double perovskite Ba2NiMoO6, neutral v_O center, 30-atom cell by GGA-PBE -> mean outward relaxation of the nearest neighbours around the defect 0.099 Å, greatest distance moved by any host atom 0.268 Å
aluminum indium gallium oxide Al2InGaO6 in #146, neutral Al_Ga center, 40-atom cell by r²SCAN -> mean outward relaxation of the nearest neighbours around the defect -0.053 Å, greatest distance moved by any host atom 0.063 Å
gallium aluminum nitride Ga2AlN3 in #44, neutral v_Ga center, 30-atom cell by GGA-PBEsol -> mean outward relaxation of the nearest neighbours around the defect 0.185 Å, greatest distance moved by any host atom 0.188 Å
Ru2Al3 in I4/mmm, neutral Al vacancy (next to 6 Al and 8 Ru), 45-atom cell by r²SCAN -> mean outward relaxation of the nearest neighbours around the defect -0.011 Å, greatest distance moved by any host atom 0.083 Å
indium gallium aluminum nitride InGa2Al2N5 in #8, neutral v_N center (next to 3 Ga and 1 In), 30-atom cell by r²SCAN -> mean outward relaxation of the nearest neighbours around the defect -0.069 Å, greatest distance moved by any host atom 0.240 Å
tantalum tungsten molybdenum sulfide Ta2WMoS8 in #25, neutral v_Ta center (site 2 of 2), 24-atom cell by PBE+D3(BJ) -> mean outward relaxation of the nearest neighbours around the defect 0.032 Å, greatest distance moved by any host atom 0.082 Å
Bi2SbTe3 in #156, neutral v_Bi center (site 2 of 4), 36-atom cell by PBE+D3(BJ) -> mean outward relaxation of the nearest neighbours around the defect -0.070 Å, greatest distance moved by any host atom 0.220 Å
SnPt3S4Se4 in #10, neutral S_Pt center (site 3 of 3), 24-atom cell by rVV10 -> mean outward relaxation of the nearest neighbours around the defect 0.095 Å, greatest distance moved by any host atom 0.101 Å